Calculated properties

Compound, Symmetry, Case, Method, Remark, Result
Al2ZnSeS3, P1, free carriers (electrons), HSE06 with spin–orbit coupling, -, "Seebeck coefficient (1e+18 cm⁻³ doping, 900 K) -600 μV/K; Seebeck coefficient (1e+19 cm⁻³ doping, 900 K) -404 μV/K; Seebeck coefficient (1e+20 cm⁻³ doping, 900 K) -229 μV/K; Seebeck coefficient (1e+21 cm⁻³ doping, 900 K) -96 μV/K"
lead(II) oxide, Pnma, hole transport, r2SCAN with spin–orbit coupling, -, "Seebeck coefficient (1e+18 cm⁻³ doping, 900 K) 764 μV/K; Seebeck coefficient (1e+19 cm⁻³ doping, 900 K) 566 μV/K; Seebeck coefficient (1e+20 cm⁻³ doping, 900 K) 371 μV/K; Seebeck coefficient (1e+21 cm⁻³ doping, 900 K) 198 μV/K"
Cu3AsSe2S2, Fmm2, free carriers (electrons), r2SCAN with spin–orbit coupling, "The undoped crystal's own electrons and holes change the coefficient by 10 μV/K or more up to 10²⁰ per cm³ at 300 K, up to 10²¹ at 600 K and up to 10²¹ at 900 K, and the second set's often at heavier doping and lower temperature too. Those values, of which some even have their sign reversed, hang on the overlap, and on giving electrons and holes the same relaxation time. r2SCAN can close a real gap", "Seebeck coefficient (1e+18 cm⁻³ doping, 900 K) 50 μV/K; Seebeck coefficient (1e+19 cm⁻³ doping, 900 K) 50 μV/K; Seebeck coefficient (1e+20 cm⁻³ doping, 900 K) 44 μV/K; Seebeck coefficient (1e+21 cm⁻³ doping, 900 K) -16 μV/K"
hexagonal elpasolite Cs2NaAlF6, R-3m, holes, r2SCAN with spin–orbit coupling, "The holes are so heavy that they may hop rather than move in bands, which the calculation assumes", "Seebeck coefficient (1e+18 cm⁻³ doping, 900 K) 951 μV/K; Seebeck coefficient (1e+19 cm⁻³ doping, 900 K) 753 μV/K; Seebeck coefficient (1e+20 cm⁻³ doping, 900 K) 555 μV/K; Seebeck coefficient (1e+21 cm⁻³ doping, 900 K) 358 μV/K"
delta-yttrium sulfide, -, free carriers (electrons), r2SCAN with spin–orbit coupling, -, "Seebeck coefficient (1e+18 cm⁻³ doping, 900 K) -620 μV/K; Seebeck coefficient (1e+19 cm⁻³ doping, 900 K) -422 μV/K; Seebeck coefficient (1e+20 cm⁻³ doping, 900 K) -232 μV/K; Seebeck coefficient (1e+21 cm⁻³ doping, 900 K) -77 μV/K"
zinc molybdenum nitride (Zn3MoN4), Pmn2_1, hole transport, r2SCAN with spin–orbit coupling, -, "Seebeck coefficient (1e+18 cm⁻³ doping, 900 K) 758 μV/K; Seebeck coefficient (1e+19 cm⁻³ doping, 900 K) 560 μV/K; Seebeck coefficient (1e+20 cm⁻³ doping, 900 K) 364 μV/K; Seebeck coefficient (1e+21 cm⁻³ doping, 900 K) 188 μV/K"
Ag8SF6, R-3, hole transport, HSE06 with spin–orbit coupling, -, "Seebeck coefficient (1e+18 cm⁻³ doping, 900 K) 491 μV/K; Seebeck coefficient (1e+19 cm⁻³ doping, 900 K) 577 μV/K; Seebeck coefficient (1e+20 cm⁻³ doping, 900 K) 382 μV/K; Seebeck coefficient (1e+21 cm⁻³ doping, 900 K) 183 μV/K"
zirconium tin telluride (ZrSnTe4), Cmc2_1, hole transport, HSE06 with spin–orbit coupling, -, "Seebeck coefficient (1e+18 cm⁻³ doping, 900 K) 101 μV/K; Seebeck coefficient (1e+19 cm⁻³ doping, 900 K) 276 μV/K; Seebeck coefficient (1e+20 cm⁻³ doping, 900 K) 159 μV/K; Seebeck coefficient (1e+21 cm⁻³ doping, 900 K) 64 μV/K"
silver zinc gallium telluride (AgZnGaTe3), Cm, hole transport, HSE06 with spin–orbit coupling, -, "Seebeck coefficient (1e+18 cm⁻³ doping, 900 K) 530 μV/K; Seebeck coefficient (1e+19 cm⁻³ doping, 900 K) 408 μV/K; Seebeck coefficient (1e+20 cm⁻³ doping, 900 K) 223 μV/K; Seebeck coefficient (1e+21 cm⁻³ doping, 900 K) 73 μV/K"
CaO2, C2/c, electrons, r2SCAN with spin–orbit coupling, -, "Seebeck coefficient (1e+18 cm⁻³ doping, 900 K) -782 μV/K; Seebeck coefficient (1e+19 cm⁻³ doping, 900 K) -584 μV/K; Seebeck coefficient (1e+20 cm⁻³ doping, 900 K) -386 μV/K; Seebeck coefficient (1e+21 cm⁻³ doping, 900 K) -192 μV/K"
Cs2TeI6, Fm-3m, holes, r2SCAN with spin–orbit coupling, "The undoped crystal's own electrons and holes change the coefficient by 10 μV/K or more up to 10¹⁸ per cm³ at 900 K, and the second set's often at heavier doping and lower temperature too. Those values hang on the gap, and on giving electrons and holes the same relaxation time. r2SCAN usually makes a gap too narrow. HSE06 gives these bands a gap of 1.58 eV", "Seebeck coefficient (1e+18 cm⁻³ doping, 900 K) 650 μV/K; Seebeck coefficient (1e+19 cm⁻³ doping, 900 K) 560 μV/K; Seebeck coefficient (1e+20 cm⁻³ doping, 900 K) 363 μV/K; Seebeck coefficient (1e+21 cm⁻³ doping, 900 K) 164 μV/K"
barium zirconate, R-3c, free carriers (electrons), HSE06 with spin–orbit coupling, -, "Seebeck coefficient (1e+18 cm⁻³ doping, 900 K) -689 μV/K; Seebeck coefficient (1e+19 cm⁻³ doping, 900 K) -491 μV/K; Seebeck coefficient (1e+20 cm⁻³ doping, 900 K) -297 μV/K; Seebeck coefficient (1e+21 cm⁻³ doping, 900 K) -129 μV/K"
gold oxide (AuO), C2/c, free carriers (electrons), r2SCAN with spin–orbit coupling, "The undoped crystal's own electrons and holes change the coefficient by 10 μV/K or more up to 10²¹ per cm³ at 300 K, up to 10²¹ at 600 K and up to 10²¹ at 900 K, and the second set's often at heavier doping and lower temperature too. Those values hang on the overlap, and on giving electrons and holes the same relaxation time. r2SCAN can close a real gap. HSE06 gives these bands a gap of 0.08 eV", "Seebeck coefficient (1e+18 cm⁻³ doping, 900 K) -5 μV/K; Seebeck coefficient (1e+19 cm⁻³ doping, 900 K) -6 μV/K; Seebeck coefficient (1e+20 cm⁻³ doping, 900 K) -10 μV/K; Seebeck coefficient (1e+21 cm⁻³ doping, 900 K) -47 μV/K"
CaWON2, P1, holes, HSE06 with spin–orbit coupling, -, "Seebeck coefficient (1e+18 cm⁻³ doping, 900 K) 705 μV/K; Seebeck coefficient (1e+19 cm⁻³ doping, 900 K) 506 μV/K; Seebeck coefficient (1e+20 cm⁻³ doping, 900 K) 309 μV/K; Seebeck coefficient (1e+21 cm⁻³ doping, 900 K) 117 μV/K"
CuYBaSeS2, Cmcm, hole transport, HSE06 with spin–orbit coupling, -, "Seebeck coefficient (1e+18 cm⁻³ doping, 900 K) 676 μV/K; Seebeck coefficient (1e+19 cm⁻³ doping, 900 K) 478 μV/K; Seebeck coefficient (1e+20 cm⁻³ doping, 900 K) 288 μV/K; Seebeck coefficient (1e+21 cm⁻³ doping, 900 K) 122 μV/K"
C4H14CaN2O7, P-1, holes, HSE06 with spin–orbit coupling, -, "Seebeck coefficient (1e+18 cm⁻³ doping, 900 K) 770 μV/K; Seebeck coefficient (1e+19 cm⁻³ doping, 900 K) 571 μV/K; Seebeck coefficient (1e+20 cm⁻³ doping, 900 K) 372 μV/K; Seebeck coefficient (1e+21 cm⁻³ doping, 900 K) 173 μV/K"
calcium titanium oxide (CaTi2O5), C2, hole transport, HSE06 with spin–orbit coupling, "The holes are so heavy that they may hop rather than move in bands, which the calculation assumes", "Seebeck coefficient (1e+18 cm⁻³ doping, 900 K) 761 μV/K; Seebeck coefficient (1e+19 cm⁻³ doping, 900 K) 563 μV/K; Seebeck coefficient (1e+20 cm⁻³ doping, 900 K) 363 μV/K; Seebeck coefficient (1e+21 cm⁻³ doping, 900 K) 156 μV/K"
t-barium tetrafluorostannate, -, free carriers (electrons), HSE06 with spin–orbit coupling, -, "Seebeck coefficient (1e+18 cm⁻³ doping, 900 K) -662 μV/K; Seebeck coefficient (1e+19 cm⁻³ doping, 900 K) -463 μV/K; Seebeck coefficient (1e+20 cm⁻³ doping, 900 K) -265 μV/K; Seebeck coefficient (1e+21 cm⁻³ doping, 900 K) -80 μV/K"
ZnHfPN, R-3m, free carriers (electrons), r2SCAN with spin–orbit coupling, "The undoped crystal's own electrons and holes change the coefficient by 10 μV/K or more up to 10¹⁹ per cm³ at 600 K and up to 10²⁰ at 900 K, and the second set's often at heavier doping and lower temperature too. Those values, of which some even have their sign reversed, hang on the gap, and on giving electrons and holes the same relaxation time. r2SCAN usually makes a gap too narrow. HSE06 gives these bands a gap of 0.78 eV", "Seebeck coefficient (1e+18 cm⁻³ doping, 900 K) 63 μV/K; Seebeck coefficient (1e+19 cm⁻³ doping, 900 K) -25 μV/K; Seebeck coefficient (1e+20 cm⁻³ doping, 900 K) -259 μV/K; Seebeck coefficient (1e+21 cm⁻³ doping, 900 K) -104 μV/K"
CaZnPb, P63mc, holes, r2SCAN with spin–orbit coupling, "The undoped crystal's own electrons and holes change the coefficient by 10 μV/K or more up to 10²⁰ per cm³ at 300 K, up to 10²⁰ at 600 K and up to 10²¹ at 900 K, and the second set's often at heavier doping and lower temperature too. Those values, of which some even have their sign reversed, hang on the overlap, and on giving electrons and holes the same relaxation time. r2SCAN can close a real gap. HSE06 gives these bands no gap", "Seebeck coefficient (1e+18 cm⁻³ doping, 900 K) -66 μV/K; Seebeck coefficient (1e+19 cm⁻³ doping, 900 K) -66 μV/K; Seebeck coefficient (1e+20 cm⁻³ doping, 900 K) -60 μV/K; Seebeck coefficient (1e+21 cm⁻³ doping, 900 K) 34 μV/K"
strontium yttrium oxide, Fd-3m, free carriers (electrons), HSE06 with spin–orbit coupling, -, "Seebeck coefficient (1e+18 cm⁻³ doping, 900 K) -541 μV/K; Seebeck coefficient (1e+19 cm⁻³ doping, 900 K) -345 μV/K; Seebeck coefficient (1e+20 cm⁻³ doping, 900 K) -166 μV/K"
YLaO2Te, I4mm, hole transport, r2SCAN with spin–orbit coupling, -, "Seebeck coefficient (1e+18 cm⁻³ doping, 900 K) 767 μV/K; Seebeck coefficient (1e+19 cm⁻³ doping, 900 K) 569 μV/K; Seebeck coefficient (1e+20 cm⁻³ doping, 900 K) 371 μV/K; Seebeck coefficient (1e+21 cm⁻³ doping, 900 K) 174 μV/K"
Mg4Te3Se, R3m, free carriers (electrons), r2SCAN with spin–orbit coupling, -, "Seebeck coefficient (1e+18 cm⁻³ doping, 900 K) -462 μV/K; Seebeck coefficient (1e+19 cm⁻³ doping, 900 K) -270 μV/K; Seebeck coefficient (1e+20 cm⁻³ doping, 900 K) -121 μV/K"
Ag2BaGeTe3S, P1, hole transport, r2SCAN with spin–orbit coupling, "The undoped crystal's own electrons and holes change the coefficient by 10 μV/K or more up to 10¹⁹ per cm³ at 600 K and up to 10¹⁹ at 900 K, and the second set's often at heavier doping and lower temperature too. Those values, of which some even have their sign reversed, hang on the gap, and on giving electrons and holes the same relaxation time. r2SCAN usually makes a gap too narrow. HSE06 gives these bands a gap of 0.65 eV", "Seebeck coefficient (1e+18 cm⁻³ doping, 900 K) -9 μV/K; Seebeck coefficient (1e+19 cm⁻³ doping, 900 K) 101 μV/K; Seebeck coefficient (1e+20 cm⁻³ doping, 900 K) 184 μV/K; Seebeck coefficient (1e+21 cm⁻³ doping, 900 K) 71 μV/K"
silver hexafluoroantimonate, Ia-3, free carriers (electrons), HSE06 with spin–orbit coupling, -, "Seebeck coefficient (1e+18 cm⁻³ doping, 900 K) -561 μV/K; Seebeck coefficient (1e+19 cm⁻³ doping, 900 K) -364 μV/K; Seebeck coefficient (1e+20 cm⁻³ doping, 900 K) -178 μV/K"
stannite copper zinc silicon selenide, -, hole transport, r2SCAN with spin–orbit coupling, "The undoped crystal's own electrons and holes change the coefficient by 10 μV/K or more up to 10¹⁸ per cm³ at 900 K, and the second set's often at heavier doping and lower temperature too. Those values hang on the gap, and on giving electrons and holes the same relaxation time. r2SCAN usually makes a gap too narrow. HSE06 gives these bands a gap of 1.50 eV", "Seebeck coefficient (1e+18 cm⁻³ doping, 900 K) 274 μV/K; Seebeck coefficient (1e+19 cm⁻³ doping, 900 K) 530 μV/K; Seebeck coefficient (1e+20 cm⁻³ doping, 900 K) 345 μV/K; Seebeck coefficient (1e+21 cm⁻³ doping, 900 K) 178 μV/K"
sodium cadmium chloride (Na2CdCl4), Pbam, free carriers (electrons), r2SCAN with spin–orbit coupling, -, "Seebeck coefficient (1e+18 cm⁻³ doping, 900 K) -532 μV/K; Seebeck coefficient (1e+19 cm⁻³ doping, 900 K) -336 μV/K; Seebeck coefficient (1e+20 cm⁻³ doping, 900 K) -155 μV/K"
trizinc diantimonide, C2/m, hole transport, r2SCAN with spin–orbit coupling, "The undoped crystal's own electrons and holes change the coefficient by 10 μV/K or more up to 10²⁰ per cm³ at 300 K, up to 10²⁰ at 600 K and up to 10²⁰ at 900 K, and the second set's often at heavier doping and lower temperature too. Those values, of which some even have their sign reversed, hang on the overlap, and on giving electrons and holes the same relaxation time. r2SCAN can close a real gap. HSE06 gives these bands no gap", "Seebeck coefficient (1e+18 cm⁻³ doping, 900 K) -41 μV/K; Seebeck coefficient (1e+19 cm⁻³ doping, 900 K) -36 μV/K; Seebeck coefficient (1e+20 cm⁻³ doping, 900 K) 17 μV/K; Seebeck coefficient (1e+21 cm⁻³ doping, 900 K) 71 μV/K"
RbOH·H2O, Cmc2_1, free carriers (electrons), HSE06 with spin–orbit coupling, -, "Seebeck coefficient (1e+18 cm⁻³ doping, 900 K) -533 μV/K; Seebeck coefficient (1e+19 cm⁻³ doping, 900 K) -337 μV/K; Seebeck coefficient (1e+20 cm⁻³ doping, 900 K) -155 μV/K"
barium scandium tungsten oxide (Ba3Sc2WO9), P-3m1, free carriers (electrons), HSE06 with spin–orbit coupling, -, "Seebeck coefficient (1e+18 cm⁻³ doping, 900 K) -771 μV/K; Seebeck coefficient (1e+19 cm⁻³ doping, 900 K) -573 μV/K; Seebeck coefficient (1e+20 cm⁻³ doping, 900 K) -376 μV/K; Seebeck coefficient (1e+21 cm⁻³ doping, 900 K) -181 μV/K"
triclinic calcium arsenate fluoride apatite, -, hole transport, HSE06 with spin–orbit coupling, "The holes are so heavy that they may hop rather than move in bands, which the calculation assumes", "Seebeck coefficient (1e+18 cm⁻³ doping, 900 K) 867 μV/K; Seebeck coefficient (1e+19 cm⁻³ doping, 900 K) 668 μV/K; Seebeck coefficient (1e+20 cm⁻³ doping, 900 K) 470 μV/K; Seebeck coefficient (1e+21 cm⁻³ doping, 900 K) 271 μV/K"
BaSrAs6, Cm, electrons, HSE06 with spin–orbit coupling, -, "Seebeck coefficient (1e+18 cm⁻³ doping, 900 K) -7 μV/K; Seebeck coefficient (1e+19 cm⁻³ doping, 900 K) -23 μV/K; Seebeck coefficient (1e+20 cm⁻³ doping, 900 K) -126 μV/K; Seebeck coefficient (1e+21 cm⁻³ doping, 900 K) -89 μV/K"